Calculated properties

Q: What does RPBE give for the C atom at the [1-100]-axis symmetric tilt grain boundary on the (11-21) plane of hcp Ru (area per solute atom of 0.84 nm²) (remark: the same calculation in r2SCAN missed its lab check)?
A: The segregation energy from interstitial solution in bulk ruthenium to the energetically most favourable site (negative if bound) is -0.30 eV.